Calculated properties

[LAK on r2SCAN geometries] amorphous InGaZnO4 quenched at 270 K/ps, O atom (bonded to 2 Ga and 1 Zn at 1.83 to 1.95 Å), non-defective cell, melt-quench realization 4 (remark: such values missed their lab check; a learned potential made the glass): quadrupole coupling C_Q of ¹⁷O = 5.43 MHz